## clean Mo(110) vs. amorphous SiO2 with 4.1 OH/nm², initial uptake of MoO2Cl2 after the inhibitor methanesulfonic acid (100 Pa; a layer with a one-molecule gap in each cell wherever it stays), gas-phase precursor at a pressure of 10 Pa
transition-state theory on optB88-vdW//r²SCAN+rVV10 (no better than guessing on published processes) results
remark: r2SCAN+rVV10 missed its lab check on sticking probabilities; first steps on ideal surfaces, not a film's selectivity; one patch of a glass that a learned potential made; the limits are for a further step that takes 1 s or no time; the slab has a lower form; this approach missed its lab check on selectivity; uptake on Mo(110) is rough
minimum log10 ratio of the uptake rate on Mo(110) to that on SiO2 at 250 °C: -4.8
upper bound of log_10(r_Mo(110)/r_SiO2), r = uptake rate, at 250 °C: 7.0